DFT results

Mg2PbSnSe4 (space group Pmm2)
functional: PBEsol
hole effective mass (harmonic mean over directions): 0.277 m_0
arithmetic mean of the Voigt and Reuss shear moduli: 29.94 GPa
VRH Young's modulus: 76.61 GPa
νH: 0.279
isotropic aggregate VP: 4.059 km/s

Sr2Sc intermetallic (space group R-3m, #166)
functional: HSE06
DOS within ~0.2 eV of EF: 1.581 states/eV per atom
average vF: 1.873 10⁵ m/s
arithmetic mean of the Voigt and Reuss shear moduli: 6.19 GPa
VRH Young's modulus: 16.57 GPa
elastic stiffness c11: 24.99 GPa
elastic stiffness c12: 14.39 GPa

Hf1 Se2 Sn1 Te2 (space group P-3m1, #164)
functional: r²SCAN+D3(BJ)
density: 6.932 g cm⁻³
mean distance to the closest neighbouring atom: 2.800 angstrom
length of lattice vector a: 3.892 angstrom
lattice constant c: 12.97 angstrom
average distance from the Sn site to its 6 nearest neighbors: 2.733 angstrom

Co2NiAl3 intermetallic (space group C2/m, #12), -4.5% isotropic strain within the (001) plane
functional: PET-OMat-S (machine-learned potential)
mean atomic volume: 11.7 Å³ per atom

Cu2 In1 S1 Sc1 Se3 (space group P1, #1)
functional: PBEsol
remark: doubtful
relative permittivity εr (electronic contribution, averaged over directions): 10.17
n_avg (long-wavelength limit, mean over directions): 3.189

Sc2CF2 (space group P-3m1)
functional: PBEsol
mean atomic volume: 12.7 Å³ per atom

Ge2 N2 O1 (space group Cmc2_1, #36), uniaxial strain ε = -1% along [010]
functional: PET-MAD-S 1.6 (machine-learned potential)
strain energy per atom: 0.597 meV atom⁻¹
uniaxial tensile stress (negative in compression): -1.382 GPa

ordered WS1.25Se0.75 (space group P3m1, #156)
functional: optB86b-vdW
mean atomic volume: 18.9 Å³ per atom